Calculated properties

1. Lu₂Si₂O₇ (C2/m, monoclinic), P = 3 GPa: vdW-DF-cx electron effective mass 0.46 m0
2. BaLaNiSbO₆ (Cm, monoclinic), P = 8 GPa: PBEsol+U magnetization M 0.20 μ_B/atom
3. gallium vanadium selenide (GaVSe₄) (Pnc2, orthorhombic): DFT-HSE06 cell volume per atom 20.6 Å³ per atom
4. RbCdInI₄Br₂ (C2, monoclinic): DFT-PBEsol cell volume per atom 41.1 Å³ per atom
5. Ti-Ta-Mn compound TiTaMn₄ (F-43m, cubic): DFT-PBEsol cell volume per atom 12.5 Å³ per atom
6. SO₃ (P2₁/c, monoclinic), uniaxial [001] strain of +2%, laterally clamped: r2SCAN+D3(BJ) average nearest-neighbor distance ⟨d_NN⟩ 1.458 angstrom, shortest S–neighbor distance in the first coordination shell 1.401 angstrom, distance from sulfur to the furthest atom in its first coordination sphere 1.402 angstrom
7. B₄P₃As (I-42m, tetragonal), -2% axial strain in the [001] direction: GFN1-xTB (tight binding) strain energy 3.882 meV atom⁻¹, stress along the uniaxial loading direction (positive for tension) -5.049 GPa
8. Nb-Pt compound NbPt₂ (Immm, orthorhombic): RPA@r2SCAN formation energy per atom -0.76 eV atom⁻¹
9. hafnium tantalum titanium oxide (HfTaTi₂O₈) (C2/m, monoclinic), ε_biax = +1.5% in the (001) plane: DFT-r2SCAN distance from oxygen to the furthest atom in its first coordination sphere 2.084 angstrom, ε_zz (z normal to the (001) plane) -1.822 %
10. C4H8N3O4As (P1), at 1 GPa: HSE06+D3(BJ) calculated lowest direct bandgap 4.576 eV
11. Cs₂Ca₂PAs (P4mm, tetragonal): DFT-HSE06 cell volume per atom 36.2 Å³ per atom
12. Na2LaScTe4 (P2/m): DFT-r2SCAN hole effective mass (harmonic mean over directions) 0.414 m0
13. lanthanum iron oxide (La₃FeO₆) (Cmc2₁, orthorhombic): DFT-r2SCAN formation energy per atom -3.30 eV atom⁻¹
14. Mg-Pd-Cd compound MgPd₅Cd₂ (I4/mmm, tetragonal): HISS cell volume per atom 16.2 Å³ per atom
15. Hg3Zn2S5 (I-4m2): MS-PBEl cell volume per atom 23.7 Å³ per atom
16. Co-Cu-Al compound Co₃CuAl₄ (P3m1, trigonal): rVV10 magnetization M 0.42 μ_B/atom